Computed values

## triclinic ordered Sn0.5Si0.25Ge0.25O2 (P1)
PBE results
mixing energy relative to SnSiO4 and SnGeO4 in the C2 structure: 6.073 meV per atom